Pb2ZrSnO6 (P4/mmm), at 4 GPa
functional: TPSS
average electron effective mass: 0.27 m_0

HfZrTi<sub>2</sub>O<sub>8</sub> (C222), uniaxially strained by +1.5% along [010]
functional: PBE
remark: doubtful
average electron effective mass: 0.84 m_0

BaSrF<sub>2</sub>Cl<sub>2</sub> (Imma), +1% axial strain along [010] at fixed cross-section
functional: PBE+D3(BJ)
average electron effective mass: 0.57 m_0

cubic K2SiF6 (Fm-3m)
functional: r2SCAN
average electron effective mass: 0.56 m_0